cubic diamond (C), complex of substitutional sulfur and substitutional sulfur, ground-state configuration in each charge state
functional: DD-r2SCAN
charge-state +1 relaxation volume, Fermi level pinned to the valence band edge: 15.3 Å³
V_rel (q = +1, E_F = CBM): 16.2 Å³
biaxial strain coefficient of the defect formation energy ((001) plane, tensile positive), lowest value over all orientations, charge state +1, Fermi energy at the valence-band edge: -966 meV/%
(dE_f/dε_∥)_max over orientations, (001) biaxial strain, tension positive, q = +1, E_F = E_VBM: -718 meV/%
dE_f/dε for uniaxial stress ∥ [110] (ε > 0 in tension, q = +1, E_F = E_VBM, min. over orientations): -670 meV/%
maximum strain derivative of the defect formation energy over orientations, uniaxial tension along [110], charge state +1, Fermi level at the VBM: -286 meV/%

4H-SiC (space group P63mc, No. 186), substitutional beryllium on the silicon site, 4H polytype, charge 0, spin 1, on the hexagonal site of Si, about Cs symmetry, nucleus: C with 4 Si at 1.89 to 1.91 Å, 3.01 Å from the atom with the most spin, mean of 2 alike
functional: r2SCAN on HSE06 geometries
N↑ − N↓ in the atom's Voronoi cell: 0.063 electrons

Mo3Si (space group Pm-3n, No. 223), substitutional lanthanum on the molybdenum site, Δμ_i ≤ 0 and vacancy E_f ≥ 0 as the only bounds on the rich limits, no limits from other compounds
functional: DFT-r2SCAN
remark: not checked against measurements
La impurity formation energy in the Mo-rich limit, referenced to bulk La: 3.96 eV
La impurity formation energy in the Si-rich limit, referenced to bulk La: 3.52 eV

Ge-Ge bond scission of the native-oxide-covered Ge model cluster Ge(OGeH3)2(GeH3)-GeH3 by HF2⁻ in water, adduct-free direct pathway, 1 M etchant, 3 added explicit waters
functional: ωB97M-V/C-PCM//B3LYP-D4
remark: this method missed its lab check; no saddle was found, so a constrained structure stands in for it
Gibbs free energy change from the isolated reactants to the first transition state, where the germanium–fluorine bond forms and the germanium–germanium bond breaks, at 25 °C: 114.9 kJ/mol

hydrogen interstitial defect in a-In-Mg-O, In/Mg = 5/1, charge +1, hydroxyl O bonded to In at 2.16, 2.19 and 2.21 Å, next O at 1.6 Å from H
functional: DFT-r2SCAN
remark: a learned potential made the glass; this method's wavenumbers just missed their lab check
O-H stretching mode frequency (harmonic): 2853 1/cm
O-H bond length: 1.007 Å
Bader charge of the hydrogen atom: 0.62 e

amorphous Si3N4 with F and NH surface densities of 4.3 and 4.3 nm⁻², respectively, etch step ClF3(g) → ClF2 (on a further N) + F (on the site's own Si), with none of the surface's bonds parted (the first reaction of ClF3 near the Si-N back bond of (*N)SiF3; once the site has reacted with 2 HF), initial-state d(Si–F) = 1.57, 1.58, 1.58 Å, d(Si–N) = 1.67 Å, 1.16 nm² surface cell
functional: r2SCAN+rVV10
remark: one patch of a glass that a learned potential made; one site of one small amorphous model; the surface is metastable, as it has a lower form
zero-point energy correction to the barrier relative to the adsorbed reactant: 0.00 eV
ZPE correction to the transition-state energy relative to the separated reactants: 0.02 eV
ZPE correction to the reactant adsorption energy: 0.02 eV

an extra Nb atom in hydrogenated amorphous silicon carbonitride (SiCN:H) with 39% H, charge +1, Fermi level at mid-gap, mean over cells' lowest sites
functional: DD-PBE0 on r2SCAN geometries
remark: not checked against measurements; the glass is a bond-switching model
solution energy relative to a free Nb atom: -3.67 eV

beta-Ga2O3 (space group C2/m), Si on Ga's site next to Ti on Ga's site, charge +1, at a 4-fold site of Ga and a 6-fold site of Ga, Cs symmetry, local vibrational mode: the highest of 4
functional: HSE06 at r2SCAN's lattice
remark: its lab check passed, but had no case like this
mode frequency (harmonic): 904 1/cm